KBiHf2O6 [Amm2], started as Cm / PBEsol / calculated band gap: 3.51 eV
tetragonal ordered MgS0.25Se0.25Te0.5 [P-42m] / PBEsol / calculated band gap: 1.69 eV
hexagonal tungsten zirconium sulfide WZrS4 [P-6m2], +3% equibiaxial strain in (0001), other strain components zero / PBE+D3(BJ) / calculated band gap: 0.00 eV
WS2 (tungsten disulphide), atomically thin sheet, +2% equibiaxial in-plane strain / WC / calculated band gap: 1.50 eV
triclinic GeSc2Se2Te2 [P1] / HSE06 / calculated band gap: 0.39 eV
monoclinic ordered Zr0.25Ti0.75O2 [P2], uniaxially strained by +0.8% along [001] / r2SCAN / calculated band gap: 3.13 eV
PbCsI2Br perovskite [P4/mmm] / GW (G₀W₀@PBE) / calculated band gap: 2.01 eV
tetragonal ordered Hf0.5Zr0.5O2 [P-4m2] / GW (G₀W₀@PBEsol) / calculated band gap: 6.03 eV
monoclinic platinum palladium telluride PtPdTe4 [P21/c] / HSE06 / calculated band gap: 0.00 eV
tetragonal HfSe2 (hafnium(IV) selenide) [I-42d] / PBEsol (remark: doubtful: it relaxed to a cell whose proportions differ from the given one's by over 8%) / calculated band gap: 1.62 eV [measured: HfSe2 (1T): band gap 1.1 eV (indirect)]
tetragonal yttrium bismuth oxide Y2BiO2 [I4/mmm], biaxial ε_∥ = +0.75%, (001) plane / LDA / calculated band gap: 0.00 eV [measured: unstrained Y2BiO2 (I4/mmm): band gap 0 eV (a metal, no gap)]
ZrSnS2Se2 [P2/m] / optB86b-vdW / calculated band gap: 0.00 eV